First-principles data

## (112̄0) L11 NiCu surface, 7.4 Å film
LDA (VWN) results
remark: doubtful: it includes the strain energy of another functional's geometry
surface energy γ: 2.63 J/m²

## (0 0 1) TiN surface, 8.5 Å film
PBE results
surface energy γ: 1.32 J/m²

## (1 1 0) chalcopyrite ZnGeAs₂ surface (space group I4̄2d), 5.9 Å film
LDA results
surface energy γ: 0.83 J/m²

## (1 1 0) RuNiAl₂ surface (space group P4/mmm), 8.4 Å film
r²SCAN results
surface energy γ: 2.13 J/m²

## (1 0 1) TiV₄Si₃ surface (space group I4/mcm), 4.2 Å film
r²SCAN results
remark: doubtful: it includes the strain energy of another functional's geometry
surface energy γ: 2.16 J/m²

## tetrataenite (NiFe), (1 1 0) facet, 7.0 Å film
RPBE results
remark: doubtful: it includes the strain energy of another functional's geometry
surface energy γ: 2.06 J/m²

## (1 1 0) L10 NiZn surface (space group P4/mmm), 3.8 Å film
PBE results
surface energy γ: 1.53 J/m²

## (0 1 0) ZrNb₂ surface (space group Fmmm), 14.8 Å film
PET-OMAD-S (machine-learned potential) results
surface energy γ: 1.71 J/m²

## (112̄0) LiGeSi surface (space group R3m), 11.6 Å film
PBE results
surface energy γ: 0.82 J/m²

## (1 0 0) NbP₂ surface (space group C2/m), 15.4 Å film
PET-MAD-S 1.6 (machine-learned potential) results
surface energy γ: 2.20 J/m²

## (0 1 0) ordered Sb₂Te₂.₅Se₀.₅ surface (space group Cm), 4.2 Å film
r²SCAN results
remark: doubtful: it includes the strain energy of another functional's geometry
surface energy γ: 0.13 J/m²

## (112̄0) ZrC surface (space group R3m), 9.9 Å film
PBE results
surface energy γ: 2.06 J/m²
observed: ZrC (Fm-3m): mean surface energy = 0.9 J/m²

## (1 0 0) ordered Hf₁.₅Ti₀.₅NbN₃ surface (space group C2/m), 6.7 Å film
PET-OMAD-S (machine-learned potential) results
surface energy γ: 1.20 J/m²

## (1 1 0) InSb surface, 13.8 Å film
PBEsol+D3(BJ) results
remark: doubtful: it includes the strain energy of another functional's geometry
surface energy γ: 0.66 J/m²

## (0 0 1) Ta₂O₅ surface (space group C2/m), 13.8 Å film
LAK results
remark: doubtful: it includes the strain energy of another functional's geometry
surface energy γ: 0.90 J/m²

## (112̄0) FeCoNi surface (space group P3m1), 4.9 Å film
PBEsol results
surface energy γ: 2.71 J/m²

## (1 0 0) TiO₂-II surface, 11.3 Å film
PBEsol results
surface energy γ: 1.31 J/m²
observed: TiO2 (rutile, P42/mnm): mean surface energy = 2.2 J/m² (anhydrous surface)

## TiSiO4 (space group Cmmm), (100) surface, 6.3 Å film
PBE results
surface energy γ: 0.34 J/m²

## (0 1 0) ordered Ge₀.₅Si₀.₅O₂ surface (space group Cmmm), 6.1 Å film
r2SCAN+D3(BJ) results
surface energy γ: 1.24 J/m²

## (0 0 1) Cr₃Se₄ surface (space group C2/m), 11.2 Å film
r²SCAN results
remark: doubtful: it includes the strain energy of another functional's geometry
surface energy γ: 1.21 J/m²

## (1 0 1) ZnIn₂ surface (space group I4/mcm), 4.2 Å film
PBEsol results
surface energy γ: 0.63 J/m²

## (101̄0) Sc₂InN₃ surface (space group P3̄m1), 5.6 Å film
PBEsol results
surface energy γ: 2.89 J/m²

## (101̄0) hexagonal ZnTe surface (space group P6₃mc), 15.1 Å film
PBE results
surface energy γ: 0.22 J/m²
observed: ZnTe (F-43m): surface energy = 0.56 J/m² ((110) face, fracture energy, fracture experiments)

## (0 1 0) ordered GeS₀.₂Te₀.₈ surface (space group Cm), 8.1 Å film
LDA results
surface energy γ: 0.41 J/m²

## (0 1 0) Hg₂ZnTe₃ surface (space group Imm2), 13.7 Å film
PBE results
surface energy γ: 0.11 J/m²

## (1 1 0) W₂Mo surface (space group Cmme), 5.1 Å film
r²SCAN results
remark: doubtful: it includes the strain energy of another functional's geometry
surface energy γ: 3.47 J/m²

## fluorite-type CoSi2 (space group Fm-3m), (111) surface, 9.3 Å film
rVV10 results
remark: doubtful: it includes the strain energy of another functional's geometry
surface energy γ: 1.58 J/m²

## (0 1 0) Ni₃In₂Sb₂ surface (space group Cm), 6.1 Å film
PBE results
surface energy γ: 0.90 J/m²

## (0 1 0) ordered Sn₀.₅Ge₀.₅O₂ surface (space group P2₁/c), 4.7 Å film
MACE-MPA-0 (machine-learned potential) results
surface energy γ: 0.91 J/m²

## (1 1 0) half-Heusler ZrPdSn surface, 8.9 Å film
PBE results
remark: doubtful: it includes the strain energy of another functional's geometry
surface energy γ: 1.63 J/m²

## (0 1 0) BAlN₂ surface (space group Pmn2₁), 10.1 Å film
LDA results
remark: doubtful: it includes the strain energy of another functional's geometry
surface energy γ: 6.14 J/m²

## (112̄0) MgSnAs₂ surface (space group R3m), 8.6 Å film
r²SCAN results
remark: doubtful: it includes the strain energy of another functional's geometry
surface energy γ: 0.57 J/m²